bare Ge(100), with buckled dimers (p(2×2)), surface Ge atom (bonded to 3 Ge, and to Cl of the adsorbate; 0.6 Å below the adsorbate-free surface's top heavy atom) beside intact adsorbed ZrCl4, coverage 0.78 per nm² | r2SCAN+rVV10 | minimum Ge–Ge bond length 2.48 Å | max. Ge-Ge bond distance 2.59 Å | length of the Ge-Cl bond to the adsorbed species 2.50 Å